Calculated properties

Formula, Case, Method, Remark, Lattice strain along a if the cell were freed [%], Lattice strain along b if the cell were freed [%], Lattice strain normal to a and b if the cell were freed [%], Linear lattice strain per dopant density [Å³], Calculated change in the band gap from the dopants' lattice strain alone [eV]
β-Ga2O3 (C2/m) with Sn on 4.17% of the Ga sites (1.6×10²¹ cm⁻³), "periodic array of neutral dopants, site beside 6 O, at the undoped r2SCAN lattice, site symmetry m", r²SCAN, not checked against measurements, 0.776, 0.672, 0.593, 4.29, -0.163
"F-doped β-Ga2O3 (C2/m, 1.67% of O sites substituted, 9.5×10²⁰ cm⁻³)", "periodic array of neutral dopants, site beside 3 Ga (1 of them tetrahedral), at the undoped r2SCAN lattice, site symmetry m", r²SCAN, "not checked against measurements; another form is close in energy, and other methods may prefer it", 0.171, 0.272, 0.290, 2.57, -0.059